DFT results

| formula | symmetry | case | theory | remark | result |
|---|---|---|---|---|---|
| gas-phase dissociative ionization e⁻ + TaCl4(NEtMe) → TaCl3(NEtMe) + Cl⁺ + 2 e⁻ | - | - | B2GP-PLYP-D3(BJ)//ωB97X-D3(BJ) | not checked against measurements | reaction threshold energy from thermochemistry at 0 K 16.78 eV |
| RuAl(110) at zero adsorbate coverage | - | etch step HCl(g) → Cl (on 2 Ru) + H (on 2 Ru) (HCl breaking its H-Cl bond), surface unit cell of 1.00 nm² | r²SCAN+rVV10 | not checked against measurements; r2SCAN+rVV10's magnetism here may be an artefact | E_ads before reaction (negative = bound) -0.49 eV |
| hydroxylated m-ZrO₂(1̄11) with 4.5 × 10¹⁴ bridging OH/cm² | - | reaction O-[C3H9Si]* + MoO2Cl2 → O-MoO2Cl* + [C3H9Si]Cl at a full inhibitor layer of (dimethylamino)trimethylsilane (bound by SiMe3(NMe2) + H* → SiC3H9* + C2H7N; 3.0 per nm²), 1.33 nm² surface unit cell | rev-vdW-DF2//r²SCAN+rVV10 | not checked against measurements; the top may be a constrained point on the way into the layer | ETS relative to the separated reactants 0.86 eV |
| pristine rhodium (111) substrate | - | surface Rh atom (bonded to 9 Rh, and to O of the adsorbate; 0.1 Å above the adsorbate-free surface's top heavy atom; one of 6 alike) beside reacted O3 (split into O (on Rh) and O2 (on Rh)), adsorbed at a surface density of 1.01 × 10¹⁴ per cm² | r²SCAN ΔSCF on r²SCAN+rVV10 geometries | other products may be lower | BE(Rh 3d5/2) relative to the Fermi edge with single-line experimental calibration 307.08 eV; Rh 3d5/2 chemical shift referenced to the substrate's own Rh 3d5/2 line -0.14 eV; Rh 3d5/2 core-level shift excluding final-state screening, relative to the same line of the substrate -0.23 eV; final-state (screening) contribution to the Rh 3d5/2 binding energy shift from the substrate line 0.09 eV |
| BAs | F4̄3m | Se on As's site at the coherent twin boundary on (111), polar rotation twin boundary, defect charge +1, with respect to the same defect in the bulk on the lower-energy side | r²SCAN (VASP) | not checked against measurements; uncertain by about 0.005 eV from the potential step across the fault | E_seg (hexagonal stacking, 1.1 Å from the fault midplane toward the cation face) 0.014 eV; site energy at 1.7 Å from the fault center toward the anion face (cubic stacking) 0.002 eV; site energy at 3.8 Å from the fault center toward the cation face (cubic stacking) 0.034 eV; site energy at 4.5 Å from the fault center toward the anion face (cubic stacking) -0.003 eV; site energy at 6.6 Å from the fault center toward the cation face (cubic stacking) 0.029 eV |
| dissociative electron capture by Ta(OH) to form Ta + OH⁻ in the gas phase | - | - | B2GP-PLYP-D3(BJ)//ωB97X-D3(BJ) | not checked against measurements; includes a large, rough spin-orbit shift; spin-contaminated; an atom's spin-orbit lowering may be too small | reaction threshold energy from thermochemistry at 0 K 2.95 eV |
| shorted capacitor of polar (Pca21) Hf0.5Zr0.5O2 (001) on W(110) and under Mo(110) | - | 8 cation planes thick, ordered alloy, bcc W and bcc Mo strained to fit the film, abrupt single-domain model, polarization counted from cubic fluorite, polarized toward the top interface, planes counted from the interface that the polarization points away from | r²SCAN+rVV10 | not checked against measurements | out-of-plane polar cation–anion displacement δz in cation plane 2 0.27 Å; out-of-plane polar cation–anion displacement δz in cation plane 3 0.29 Å; out-of-plane polar cation–anion displacement δz in cation plane 4 0.29 Å; out-of-plane polar cation–anion displacement δz in cation plane 5 0.29 Å; out-of-plane polar cation–anion displacement δz in cation plane 6 0.29 Å; out-of-plane polar cation–anion displacement δz in cation plane 7 0.29 Å |
| gaseous RhMe3 | - | name: trimethylrhodium | ωB97X-D3(BJ) | - | centre-to-ligand Rh–C distance 1.971 Å; C–Rh–C valence angle 97 deg |
| a free-standing (0001) film of 6 cation layers cut from wurtzite (P63mc) AlN | - | 2×2 cell, with 3 × (NH2⁻ added on the positive face and H⁺ added on the negative face) per 33 Å² cell | r²SCAN+rVV10 | not checked against measurements | mean QTAIM charge of the cations in cation plane 1 from the surface at the positive end of the polarization 2.41 e; mean QTAIM charge of the cations in cation plane 2 from the surface at the positive end of the polarization 2.41 e; mean QTAIM charge of the cations in cation plane 3 from the surface at the positive end of the polarization 2.41 e; mean QTAIM charge of the cations in cation plane 4 from the surface at the positive end of the polarization 2.41 e; mean QTAIM charge of the cations in cation plane 5 from the surface at the positive end of the polarization 2.41 e; mean QTAIM charge of the cations in cation plane 6 from the surface at the positive end of the polarization 2.41 e |
| bare TiN(100) | - | reaction [C2H5O]* + Mo(NtBu)2(NMe2)2 → NMe2* + [C2H5O]Mo(NtBu)2(NMe2) (Mo(NtBu)2(NMe2)2 = bis(tert-butylimido)bis(dimethylamido)molybdenum) at a full inhibitor layer of ethanol (bound by EtOH → C2H5O* + ½ H2; 6.7 per nm²), less one molecule per cell,, 1.78 nm² cell, gas at 10 Pa | transition-state theory on rev-vdW-DF2//r²SCAN+rVV10 | not checked against measurements; from a constrained structure, not a true saddle; with estimated vibrations | log10 of net reaction events per site per second at 150 °C, disregarding competing reactions -35.8; log10 of net reaction events per site per second at 250 °C, disregarding competing reactions -30.4; log10 of net reaction events per site per second at 350 °C, disregarding competing reactions -26.7 |
| amorphous SiO2 with 4.1 OH per nm² | - | tetrakis(dimethylamido)hafnium adsorbed on a full inhibitor layer of tris(dimethylamino)(methyl)silane (bound by SiMe(NMe2)3 + H* → SiC5H15N2* + C2H7N; 1.4 per nm²), less one molecule per cell,, 1.45 nm² cell, gas at 10 Pa | transition-state theory on rev-vdW-DF2//r²SCAN+rVV10 | not checked against measurements; one patch of a glass that a learned potential made; the slab has a lower form; with estimated vibrations | log10 θ_mol,eq (fractional, non-reactive) at 250 °C -5.2 |
| 3C-SiC | - | substitutional antimony impurity at the silicon site, defect charge of +1 | HSE06 (partly with r²SCAN force constants) + T-matrix | not checked against measurements; the defect's scattering is probably a little low; a weak resonance can come from the cell's size; from a small supercell, whose images affect the defect strongly | frequency of resonant phonon scattering 4.9 THz |